At the HSE06 level, CaRhP (P-6m2) shows an average band velocity magnitude at E_F of 5.482 10⁵ m/s.

According to SOGGA11, WSe3 (Pm-3m) has a calculated bandgap energy of 0.00 eV.